Calculated properties

Crystal & Symmetry & System & Functional & Result \\
\hline
orthorhombic osmium gallium silicide (Os$_2$Ga$_5$Si) & Pnnm & (100) slab, sites: 1 & RPA, on RPBE's structures & S adsorption energy (RPA) -1.72 eV \\
hexagonal zinc titanium oxide (Zn$_2$Ti$_3$O$_8$) & P6$_3$mc & - & DFT-HSE06 & enthalpy of formation -2.66 eV per atom \\
tetragonal Rb$_2$TeO$_2$F$_4$ & I4/mmm & - & r²SCAN+rVV10 & self-trapping energy E$_{ST}$ of a hole 1.22 eV; depth of the hole polaron level 2.84 eV \\
tetragonal CsAl$_5$Sb$_4$Te$_2$ & I-4m2 & - & r²SCAN+rVV10 & cell volume per atom 31.6 Å³/atom \\
Na19Ag4CuGe8Se28 & P1 & - & HSEsol & enthalpy of formation -0.81 eV per atom \\
orthorhombic ordered Ga$_{0.5}$Al$_{0.5}$N & Pna2$_1$ & - & HSE06 with spin-orbit coupling where it matters, at 300 K & m*$_{DOS}$,h (HSE06) 1.60 m0 \\
Y2Ge2O7 & P41212 & (001) surface, slab: large & the study of adsorption in HSE06 (starting from r²SCAN's structures) & oxygen adsorption energy calculated with the HSE06 hybrid functional 3.66 eV; H$_2$O adsorption energy (HSE06) -1.24 eV; ΔE$_{ads}$(O) − ΔE$_{ads}$(H$_2$O) (HSE06) 4.90 eV \\
monoclinic copper gallium aluminum oxide (Cu$_3$GaAl$_8$O$_{15}$) & Cm & - & DFT-r2SCAN & calculated density 4.52 g/cc \\
rhombohedral SrGeTe$_2$ & R-3m & - & r²SCAN+rVV10 & cell volume per atom 31.8 Å³/atom \\
AlTeAt & Pnma & - & DFT-r2SCAN & calculated density 5.20 g/cc; E$_{hull}$ (compound itself excluded from the hull) -20 meV per atom \\
tetragonal yttrium indium silicide (Y$_{16}$InSi$_{11}$) & P-4 & - & DFT-r2SCAN & net magnetic moment μ 0.00 Bohr magnetons per atom \\
monoclinic Ag$_6$AuSc$_5$(SeO$_4$)$_{12}$ & C2/m & - & HSEsol & calculated E$_g$^SOC 2.19 eV; calculated density 4.28 g/cc; E$_{hull}$ (compound itself excluded from the hull) 31 meV per atom \\
tetragonal intermetallic BaCoGa$_6$(101) & P4/mmm & - & DFT-r2SCAN & electron work function 2.98 eV \\
hexagonal hafnium tin nitride (Hf$_7$Sn$_2$N$_6$) & P-6m2 & - & DFT-r2SCAN & average surface energy of the equilibrium crystal shape 0.77 J m-2; largest {hkl} Wulff area fraction 69 %; Wulff shape flatness 4; Wulff shape elongation 1; Wulff crystal sphericity 0.65; nanoparticle formation energy (size 5 nm) -1.398 eV per atom \\
monoclinic lanthanum cobalt silicide (LaCoSi$_3$) & C2/m & (010) slab, no spin & DFT-r2SCAN & electron work function 3.86 eV \\
cubic cesium barium telluride (Cs$_2$Ba$_2$Te$_3$) & I2$_1$3 & - & r²SCAN+rVV10 & net magnetic moment μ 0.00 Bohr magnetons per atom \\